Computed values

three-step thermal ALD of Ir on the Ir(211) surface with sequential Ir(CH2CHCH2)3, O2 and H2 exposures, doses: 10 Pa for 2 s then 100 Pa for 10 s then 100 Pa for 10 s, with 5 s purges by a mean-field microkinetic model on optB88-vdW//rev-vdW-DF2 (worse than guessing on published processes) (remark: this model missed its lab check; every site acts as a step edge in the model; the precursor already loosens a ligand as it lands; the model has no sink for the precursor's carbon, so any that stays limits growth; self-limited growth; growth that counts as self-limited may still rise with the dose) -> net growth per cycle of iridium at a deposition temperature of 100 °C 14 atoms/nm², net growth per cycle of iridium at a deposition temperature of 300 °C 27 atoms/nm²